tetragonal strontium titanate, substitutional Tc impurity at the Ti site (Tc$_{\mathrm{Ti}}$), net spin 0 μB at charge +3 and 1 μB at charge +2
functional: DD-r2SCAN
remark: depends on the cell's size; may include a distortion of the host itself; such values missed their lab check
reorganization energy in charge state +3, from the optimized geometry of charge state +2: 0.88 eV
Huang–Rhys factor for lattice relaxation after the charge-state change +2 → +3, evaluated in charge state +3: 18
accepting-mode phonon energy ħΩ for charge state +3, along the +3/+2 configuration coordinate: 40 meV
reorganization energy in charge state +2, from the optimized geometry of charge state +3: 0.88 eV
Huang–Rhys factor for lattice relaxation after the charge-state change +3 → +2, evaluated in charge state +2: 18
accepting-mode phonon energy ħΩ for charge state +2, along the +3/+2 configuration coordinate: 40 meV

anatase titanium dioxide, substitutional vanadium impurity at the Ti site, net spin 1 μB at charge +2 and 0 μB at charge +1
functional: r2SCAN meta-GGA
remark: the same atoms are lower as another defect; one charge would lose its carrier to a band; from an extrapolated curve; such values missed their lab check
reorganization energy in charge state +2, from the optimized geometry of charge state +1: 0.71 eV
Huang–Rhys factor for lattice relaxation after the charge-state change +1 → +2, evaluated in charge state +2: 16

CaF2 in Fm-3m, vacancy of Ca, net spin 1 μB at charge -1 and 0 μB at charge -2
functional: r2SCAN meta-GGA
remark: from an extrapolated curve; such values missed their lab check
reorganization energy in charge state -1, from the optimized geometry of charge state -2: 0.86 eV
Huang–Rhys factor for lattice relaxation after the charge-state change -2 → -1, evaluated in charge state -1: 18

InGaZnO4 in P2/m, Sn on Ga's site next to a vacancy of Zn, with its cations ordered, net spin 1 μB at charge 0 and 0 μB at charge -1
functional: r2SCAN meta-GGA
remark: one charge is never the lowest (negative U); from an extrapolated curve; such values missed their lab check
reorganization energy in charge state 0, from the optimized geometry of charge state -1: 0.37 eV
Huang–Rhys factor for lattice relaxation after the charge-state change -1 → 0, evaluated in charge state 0: 7.2

monoclinic hafnium oxide, Ni interstitial defect (Ni$_{\mathrm{i}}$), net spin 0 μB at charge 0 and 1 μB at charge -1
functional: DD-r2SCAN
remark: a lower electronic state was found; one charge is never the lowest (negative U); such values missed their lab check
reorganization energy in charge state 0, from the optimized geometry of charge state -1: 1.25 eV
Huang–Rhys factor for lattice relaxation after the charge-state change -1 → 0, evaluated in charge state 0: 30
accepting-mode phonon energy ħΩ for charge state 0, along the 0/-1 configuration coordinate: 36 meV
accepting-mode phonon energy ħΩ for charge state -1, along the 0/-1 configuration coordinate: 32 meV

MgO in Fm-3m, interstitial H, net spin 0 μB at charge +1 and 1 μB at charge 0
functional: r2SCAN meta-GGA
remark: one charge is never the lowest (negative U); from an extrapolated curve; such values missed their lab check
reorganization energy in charge state 0, from the optimized geometry of charge state +1: 2.56 eV

zinc-blende InP in F-43m, Sb on In's site, net spin 1 μB at charge +1 and 0 μB at charge 0
functional: HSE06 hybrid DFT
remark: such values missed their lab check
reorganization energy in charge state +1, from the optimized geometry of charge state 0: 0.19 eV
Huang–Rhys factor for lattice relaxation after the charge-state change 0 → +1, evaluated in charge state +1: 8.7
accepting-mode phonon energy ħΩ for charge state +1, along the +1/0 configuration coordinate: 20 meV
reorganization energy in charge state 0, from the optimized geometry of charge state +1: 0.19 eV
Huang–Rhys factor for lattice relaxation after the charge-state change +1 → 0, evaluated in charge state 0: 8.6
accepting-mode phonon energy ħΩ for charge state 0, along the +1/0 configuration coordinate: 20 meV

diamond cubic silicon, C interstitial defect (C$_{\mathrm{i}}$), net spin 0 μB at charge 0 and 1 μB at charge -1
functional: DD-r2SCAN
remark: such values missed their lab check
reorganization energy in charge state 0, from the optimized geometry of charge state -1: 0.17 eV
Huang–Rhys factor for lattice relaxation after the charge-state change -1 → 0, evaluated in charge state 0: 7.4
accepting-mode phonon energy ħΩ for charge state 0, along the 0/-1 configuration coordinate: 23 meV
reorganization energy in charge state -1, from the optimized geometry of charge state 0: 0.07 eV
Huang–Rhys factor for lattice relaxation after the charge-state change 0 → -1, evaluated in charge state -1: 3.3
accepting-mode phonon energy ħΩ for charge state -1, along the 0/-1 configuration coordinate: 20 meV